Calculated properties

1. monoclinic HfO$_2$ (space group P2$_1$/c, monoclinic), tungsten–strontium defect pair (W$_\text{Hf}$–Sr$_\text{Hf}$), in its lowest form at each charge: hybrid DFT (HSE06) (remark: the supercell may bias an open shell's anisotropy; it may have changed its form; not checked against measurements) thermodynamic transition level ε(-1/-2) relative to the valence band maximum under -2% biaxial strain in the (001) plane 4.180 eV
2. B4 ZnO, silicon–copper defect pair (Si$_\text{Zn}$–Cu$_\text{Zn}$), in its lowest form at each charge: hybrid DFT (HSE06) (remark: a doubtful electronic state; it may have changed its form; not checked against measurements) thermodynamic transition level ε(+2/+1) relative to the valence band maximum under -2% biaxial strain in the (001) plane 1.786 eV